DFT results

PET-OMat-S (machine-learned potential) gives Pb7Sn3 [C2/m, no. 12] (remark: without LO-TO splitting) a highest phonon wavenumber at q = 0 (without LO–TO splitting) of 76 cm^-1.

r2SCAN+D3(BJ) gives HfPtSSe3 [Pm, no. 6] (remark: without LO-TO splitting) a highest phonon wavenumber at q = 0 (without LO–TO splitting) of 372 cm^-1.